DFT results

HSE06 on r²SCAN geometries gives an O vacancy (charge +1; the missing O was bonded to 1 In, 1 Ga and 2 Zn; nearest metals Ga at 1.9 Å, Zn at 2.0 Å, Zn at 2.4 Å, In at 2.6 Å and In at 3.4 Å) in a-In–Ga–Zn–O with cation ratio In:Ga:Zn = 3:1:2 (remark: not checked against measurements; a learned potential made the glass; this form is never the stable one in HSE06) a standard deviation of the whole ESR pattern from In, Ga and H hyperfine splittings of 38.8 mT, a standard deviation of the whole ESR pattern from In, Ga and H hyperfine splittings (without the nucleus that adds most) of 8.5 mT and a participation ratio of the spin (as a share of a cell of about 170 atoms) of 0.048. r²SCAN + Landauer transport gives Ni-site Al in the asymmetrical (1 -4 1)/(-11 -4 5) GB (Σ27, 35.4°) of NiAl with the CsCl structure (lowest arrangement found, 7.66 antisite atoms per nm²) (remark: this method missed its lab check on pure metals' clean boundaries; includes any change in the boundary's own structure; may depend on the cell's size) a specific resistance added to the clean boundary's of 0.541 fΩ m². r²SCAN+rVV10 gives (La,Y):Hf0.5Zr0.5O2, tetragonal P42/nmc, 3.12% La plus 3.12% Y cation-site substitution with compensating vacancies on 1.56% of O sites (stress-free, one quasi-random Hf15Zr15LaYO63 cell) (remark: the tetragonal cell is distorted, and is tetragonal only on average) an effective coordination number of Y of 7.5, a mean bond length of Y of 2.320 Å, an effective coordination number of O of 3.3 and a mean bond length of O of 2.147 Å. HSE06 ΔSCF predicts that an Al atom (bonded to 6 O at 1.84 to 2.25 Å; 3.1 Å into the amorphous Al2O3 from the interface) in a stack of Al2O3 film on a cation-terminated (001) In0.5Ga0.5As substrate (remark: atoms' shifts narrowly missed their lab check; one small model of the interface; the alloy is an ordered stand-in; the frozen core made Al's shifts 12% off in test molecules) has a core-level Al 2p binding-energy shift (relative to the mean line inside the amorphous Al2O3) of -0.03 eV. LAK on r²SCAN geometries predicts that an O atom (bonded to 2 Ga and 1 Zn; 2.65 Å from the defect) at interstitial H (charge +1; as a hydroxyl; nearest metals Ga at 2.4 Å, Zn at 2.5 Å, Ga at 2.7 Å, Ga at 3.4 Å and Zn at 3.5 Å) in amorphous InGaZnO4 with a low mass density of 5.24 g cm⁻³ (remark: such values missed their lab check; a learned potential made the glass) has a quadrupole coupling C_Q of ¹⁷O of 5.44 MHz. ωB97M-V//ωB97X-D3(BJ) gives the gas-phase ligand exchange CrO2Cl2 + Zn(C2H5)2 → CrO2(C2H5)Cl + Zn(C2H5)Cl a Eckart tunneling factor at the highest transition state (100 °C) of 1, a Eckart tunneling factor at the highest transition state (200 °C) of 1, a Eckart tunneling factor at the highest transition state (300 °C) of 1 and a Eckart tunneling factor at the highest transition state (400 °C) of 1. r²SCAN+rVV10 gives an unsupported 8-cation-layer HfO2 (100) slab cleaved from the tetragonal P42/nmc phase (indexed on a 3.6 × 3.6 × 5.2 Å cell, with 3 NH3 taken up on each face per 37 Å² cell) (remark: not checked against measurements; some molecules are loosely bound and turn easily; sensitive to the arrangement of H; the k-mesh can miss a band edge) an ionisation energy (face with the higher vacuum level) of 4.87 eV, an ionisation energy (face with the lower vacuum level) of 4.81 eV, an electron affinity (face with the higher vacuum level) of 0.92 eV, an electron affinity (face with the lower vacuum level) of 0.87 eV and a theoretical band gap (counting any surface states) of 4.0 eV. r²SCAN+rVV10 gives tetragonal P42/nmc ZrO2 with Mg substituting 3.12% of the cation sites and charge-compensating vacancies on 1.56% of the O sites (clamped to the polar phase's (111) plane at +3% biaxial strain, in its own lowest orientation, one quasi-random Zr31MgO63 cell) (remark: the tetragonal cell is distorted, and is tetragonal only on average) a density of 5.810 g/cm³ and an effective polar phonon frequency of 252 cm-1. transition-state theory with Eckart tunneling on CCSD(T)//ωB97X-D3(BJ) gives the gas-phase silylation reaction In(CH3)3 + SiH2Cl2 → In(SiHCl2)(CH3)2 + CH4 (remark: not checked against measurements; its basis overbinds saddles with such heavy atoms, so the barrier is probably too low) a log10 of the rate constant in cm³ molecule⁻¹ s⁻¹ (100 °C, high-pressure limit) of -33.9, a log10 of the rate constant in cm³ molecule⁻¹ s⁻¹ (200 °C, high-pressure limit) of -30.1, a log10 of the rate constant in cm³ molecule⁻¹ s⁻¹ (300 °C, high-pressure limit) of -27.4 and a log10 of the rate constant in cm³ molecule⁻¹ s⁻¹ (400 °C, high-pressure limit) of -25.6. HSE06 ΔSCF on r²SCAN+rVV10 geometries predicts that a surface O atom (bonded to 5 Al; 2.1 Å below the adsorbate-free surface's top heavy atom; one of 3 alike) beside the adsorbed product of the step SiMe2(NMe2)2 → SiMe2(NMe2)* + NMe2* on bare α-Al2O3(0001) (coverage 0.73 per nm²) (remark: its lab check passed, but had no case like this; the product may have lower forms) has a core-level O 1s binding energy (from the vacuum level of the adsorbate-free surface, calibrated to one measured line) of 535.78 eV and a core-level O 1s binding-energy shift (relative to the substrate's own line) of 0.55 eV. optB88-vdW//rev-vdW-DF2 predicts that the surface reaction CHCHCHCHCHO(ads) + O(ads) → CHCHCHCHCO(ads) + OH(ads) on Co(0001) (remark: the same calculation in rev-vdW-DF2 missed its lab check) has an activation barrier from the separately adsorbed reactants of 1.17 eV. r²SCAN gives an O atom (bonded to 4 In; 3.76 Å from the defect) at an O vacancy holding one H (charge +1; as H on metal; the missing O was bonded to 1 In and 2 Zn; nearest metals In at 1.8 Å, Zn at 2.1 Å, Zn at 2.7 Å, In at 3.6 Å and In at 3.6 Å) in amorphous In-Zn-O with In:Zn = 5:1 (remark: not checked against measurements; a learned potential made the glass; without the cell's charged background, about 0.2 eV higher per unit of positive charge; with the core hole its sign may differ) an initial-state O 1s binding-energy shift (relative to its element's mean in the defect-free film) of -0.02 eV and an initial-state O 1s binding-energy shift (relative to the same atom without the defect) of 0.03 eV. HSE06 on r²SCAN+rVV10 geometries predicts that zinc-blende-type Ga0.75Sc0.25N alloyed with Lu at a cation fraction of 4.17% (stress-free, one quasi-random Ga34Sc12Lu2N48 cell) (remark: not checked against measurements) has a highest filled level relative to the wurtzite phase's (aligned at the anions) of -0.12 eV and a lowest empty level relative to the wurtzite phase's (aligned at the anions) of -0.21 eV. transition-state theory on optB88-vdW//r²SCAN+rVV10 predicts that the reaction CoCp2 → C10H9Co* + H* (by C-H scission; CoCp2 = bis(cyclopentadienyl)cobalt) on Cu2O(100) with 5.6 bridging OH/nm² (model of native copper oxide) (1.43 nm² cell, gas at 10 Pa) (remark: r2SCAN+rVV10 missed its lab check on sticking probabilities; a higher saddle may lie on the way; with estimated vibrations) has a log10 of the rate constant of the reaction from the adsorbed state in s⁻¹ (250 °C) of 0.4. scalar-relativistic r²SCAN gives the Kr–Ba pair (neutral atoms, isolated) (lowest electronic state found, positive if the Ba end is positive) a dipole moment (2.4 Å apart) of -1.08 D, a dipole moment (2.6 Å apart) of -1.65 D, a dipole moment (2.8 Å apart) of -2.08 D, a dipole moment (3 Å apart) of -2.33 D, a dipole moment (3.25 Å apart) of -2.39 D and a dipole moment (3.5 Å apart) of -2.21 D. r²SCAN-D4//ωB97X-D3(BJ) gives gas-phase BF homolysis to B and F (remark: not checked against measurements) a bond dissociation energy at 0 K of 7.72 eV.